* HfZrI8 [P2, monoclinic]: PBE+D3(BJ) mean distance from the I site to its first shell of neighbours 2.865 Å